First-principles data

crystal & space group & functional & remark & result \\
\hline
ZnFeCr4O8 & F-43m & r2SCAN & the magnetic order is undecided & largest atomic magnetic moment 3.23 Bohr magnetons; magnetization 0.16 T \\
NaCdIn3(P2S6)3 & R3 & HSE06 & - & calculated band gap in the presence of spin-orbit coupling 2.53 eV \\